Sr2Li2HfSe5 [C2/m] / GGA-PBEsol / cell volume per atom 23.6 Å³/atom
ordered InAs0.4Sb0.6 [Imm2] / GGA-PBEsol / calculated energy gap 0.00 eV [observed: InAs0.4Sb0.6 (alloy, F-43m): optical gap = 0.1 eV (298 K, approximate composition of gap minimum; may be raised by Moss-Burstein shift, optical absorption)]
Hg3 Mg2 Pb1 Se3 Te3 [Cm] / GGA-PBEsol / E_form -0.48 eV/atom
Mg3BN3 [P63/mmc], -0.75% biaxial strain in the (0001) plane / GGA-PBEsol / softest optical mode frequency at q = 0 (negative if unstable) 49.80 cm⁻¹
Na2ZnGeTe4 [I-4] / SCAN+rVV10 / orientationally averaged effective hole mass (harmonic average) 0.407 m0
Al3 Ga1 Ge4 Mn4 [I4mm] / LAK / average DOS within approximately ±0.4 eV of the Fermi level 0.419 states/eV per atom / spin polarization around the Fermi energy -9.06 % / largest atomic spin magnetic moment 3.073 μ_B
Au6 Ga3 Nb2 Ta1 [Cmmm] / r²SCAN+SOC / cell volume per atom 17.0 Å³/atom
Co1 La1 O6 Po1 [P312] / PBEsol+U (remark: doubtful) / orientationally averaged effective hole mass (harmonic average) 4.352 m0
Au1 Cr1 O2 [R-3m] / BEEF-vdW (remark: not the ground state) / E_form -1.33 eV/atom
Al2 Cu2 Se1 Te3 [C2] / GGA-PBEsol (remark: doubtful) / static k value 11.5
O6 Sc2 Sr3 [I4/mmm], +2.4% biaxial strain in the (001) plane / r²SCAN / lattice parameter a 4.154 Å / unit cell dimension c 19.77 Å / D_calc 4.370 g/cc / mean nearest-neighbour distance 2.145 Å / minimum first-shell distance around Sr 2.395 Å / maximum distance from Sr to its first-shell neighbors 2.654 Å
AgAlS2 [R-3m] / r²SCAN+D3(BJ)-ATM (remark: without LO-TO splitting) / highest phonon wavenumber at q = 0 (without LO–TO splitting) 469 cm⁻¹
ZnCd4S2Te3 [R3m] / PET-OMat-S (machine-learned potential) / E_form -0.51 eV/atom
CaYCo2Ge2 [P-3m1] / HSE / softest optical mode frequency at q = 0 (negative if unstable) 101.5 cm⁻¹
Ge2 Mg1 O8 Zn3 [Cm] / HSE (remark: doubtful: it includes the strain energy of another functional's geometry) / mixing energy relative to Mg2GeO4 and Zn2GeO4 in the Cmc21 structure 0.117 meV/atom
Li1 Sc1 Se4 Zn2 [I-42m] / r²SCAN / static k value 8.9
Ti2InN [R-3m] / GGA-PBEsol (remark: doubtful: two programs disagree under PBEsol) / intraband plasma energy for polarisation parallel to the basal plane 3.243 eV / directionally averaged resistivity–mean free path product 15.21 10⁻¹⁶ Ω m² / in-plane ρ_0 × λ (⊥ c) 15.43 10⁻¹⁶ Ω m²
Br1 F3 Pd1 Rb2 [Amm2] / GGA-PBEsol / softest optical mode frequency at q = 0 (negative if unstable) 48.82 cm⁻¹
Cd3 Mg2 S1 Se4 [R3m], -0.75% biaxial strain in the (0001) plane / GGA-PBEsol (remark: doubtful) / average ε_∞ 6.214 / zero-frequency electronic refractive index (directional average) 2.493
Br3 Cl1 Ge1 Rb2 [Immm] / BEEF-vdW / E_form -1.52 eV/atom
Al3 V1 Zr2 [R-3m], +2.4% uniaxial strain along [0001], other dimensions held / PET-OMat-S (machine-learned potential) / softest optical mode frequency at q = 0 (negative if unstable) 113.8 cm⁻¹
Pd1 Se1 Te1 [Pmn21] / optB86b-vdW / average DOS within approximately ±0.2 eV of the Fermi level 0.533 states/eV per atom / E − E(P3m1) 58.22 meV/atom
Ag1 Sn3 [P4/mmm] / GGA-PBEsol (remark: doubtful) / D_calc 8.076 g/cc / lattice parameter a 3.231 Å / unit cell dimension c 9.138 Å
Cu1 Sn1 Sr1 [P63/mmc], on the lattice of SrCuGe / PET-MAD-S 1.6 (machine-learned potential) / softest optical mode frequency at q = 0 (negative if unstable) 57.21 cm⁻¹